Calculated properties

SrPtIn intermetallic [P213], (001) slab, 7.0 Å film by vdW-DF3-opt1 (remark: doubtful: it includes the strain energy of another functional's geometry) => surface energy γ 0.84 J/m^2
Fe2NiGa [I4/mmm], (100) surface, 3.5 Å film by PBEsol => surface energy γ 2.27 J/m^2
Zn2AlNO2 [Cmc21], (100) slab, 14.2 Å film by r²SCAN+D3(BJ)-ATM => surface energy γ 1.12 J/m^2
Mg3Y3Cu2Ga intermetallic [P-62m], (10-10) slab, 19.3 Å film by LDA (remark: doubtful: it includes the strain energy of another functional's geometry) => surface energy γ 1.29 J/m^2
Hf3NbCN2 [I4mm], (100) slab, 9.0 Å film by HSE06 (remark: doubtful: it includes the strain energy of another functional's geometry) => surface energy γ 1.68 J/m^2
NiTe (nickel(II) telluride) [R3m], (11-20) slab, 15.5 Å film by HSE06 (remark: doubtful: it includes the strain energy of another functional's geometry) => surface energy γ 0.34 J/m^2
indium aluminum antimonide InAl4Sb5 [I-4], (100) slab, 9.8 Å film by PET-OMat-S (machine-learned potential) => surface energy γ 0.73 J/m^2
Cd6S2Se3Te [P31m], (10-10) slab, 19.3 Å film by Stillinger-Weber (force field) => surface energy γ 0.81 J/m^2
LiSb3O4Cl2 [Amm2], (110) surface, 5.6 Å film by r²SCAN+rVV10 (remark: doubtful: the cell's symmetry or starting geometry may have kept it from a lower structure) => surface energy γ 0.59 J/m^2
Ti2WNi intermetallic [P4/mmm], (110) slab, 10.9 Å film by r²SCAN+rVV10 => surface energy γ 2.72 J/m^2
strontium nickel silver germanide SrNiAgGe [P4/nmm], (100) slab, 7.9 Å film by vdW-DF3-opt2 (remark: doubtful: it includes the strain energy of another functional's geometry) => surface energy γ 0.83 J/m^2
NiAl2 intermetallic [Immm], (100) slab, 7.8 Å film by WC (remark: doubtful: it includes the strain energy of another functional's geometry) => surface energy γ 1.60 J/m^2